Calculated properties

An F atom (bonded to Hf of the surface) of reacted hexafluorobutadiene (split into C4F5 (on Hf and O) and F (on Hf)) on fluorinated m-HfO2(001) with 7.6 bridging F/nm² (coverage 0.95 per nm²) was studied in r²SCAN+rVV10 (remark: one of several forms of this termination; the surface is metastable, as it has a lower form; other products may be lower), where its F–Hf(surf) bond length equals 1.91 Å and its height z (z = 0 at the top heavy atom of the adsorbate-free surface) equals 0.8 Å.